Computed values

2H-AlN, complex formed by Hf substituting for Al and Hf substituting for Al, charge state -1, total spin 1/2, point group approx. Cs by PBEsol on HSE06 geometries => summed spin population Σρ(Al) 0.23 electrons, summed spin population Σρ(Hf) 0.50 electrons, summed spin population Σρ(N) 0.27 electrons